According to r2SCAN+rVV10, triclinic MnC10O2N8H8 [P-1] has a theoretical band gap of 1.5 eV.
According to r²SCAN, monoclinic FeV10 [C2/m] has a theoretical band gap of 0.0 eV.
According to r²SCAN, tetragonal B2CY [P42/mbc] has a theoretical band gap of 0.0 eV.
At the r2SCAN+U level, PbMnF6 [Fm-3m] shows a theoretical band gap of 3.0 eV.
At the r2SCAN+rVV10 level, monoclinic Te3Tl2 [C2/c] shows a theoretical band gap of 0.7 eV. Experimentally, Te3Tl2 (C2/c) has a band gap of 0.7 eV.
According to r2SCAN+rVV10, monoclinic AgBiBr5Tl [C2/c] has a theoretical band gap of 2.5 eV.
At the HSE06 level, Ag2PdO2 [C2/m] shows a theoretical band gap of 1.6 eV.
According to r2SCAN+rVV10, cubic K2PRb [Fm-3m] has a theoretical band gap of 1.6 eV.
According to HSE06, monoclinic N2Te3Y4 [P21/c] has a theoretical band gap of 2.3 eV.
According to r²SCAN, AgBiO2 [C2/m] has a theoretical band gap of 1.8 eV.
According to GW (G0W0 from r2SCAN), K2GeAs2 [Ibam] has a theoretical band gap of 2.0 eV.
According to HSE06, cubic Fr2GaI6In [Fm-3m] has a theoretical band gap of 0.4 eV.
At the HSE06 level, tetragonal double perovskite FeNbO6Sr2 shows a theoretical band gap of 3.5 eV. In experiments on FeNbO6Sr2 (cubic double perovskite, Fm-3m), the band gap is 2.06 eV.
According to HSE06, RbK2AgF6 [P21/c] has a theoretical band gap of 2.9 eV.
According to HSE06, GaPOSe3 [P1] has a theoretical band gap of 3.0 eV.
According to HSE06, monoclinic ErNa3Sc2Se6 [C2/m] (remark: 4f levels left out) has a theoretical band gap of 2.4 eV.
At the HSE06 level, triclinic C5H9NO5Rh [P-1] shows a theoretical band gap of 3.9 eV.
According to HSE06, trigonal GdO8Se2Tl [P-3m1] has a theoretical band gap of 5.5 eV.
According to HSE06, Na3Ce2HfS6 [C2/m] has a theoretical band gap of 0.0 eV.
According to HSE06, Ca2TiMoO6 [P-1] has a theoretical band gap of 1.5 eV.
At the HSE06 level, monoclinic Ca2IrO6Y [P21/c] shows a theoretical band gap of 1.0 eV.
At the HSE06 level, tetragonal Mn2S4Zr [P4122] shows a theoretical band gap of 1.2 eV.
At the HSE06 level, trigonal EuS3Sr2 [P-3m1] shows a theoretical band gap of 1.3 eV.
According to r2SCAN+rVV10, monoclinic As3Ba6Br2I [C2/m] has a theoretical band gap of 1.4 eV.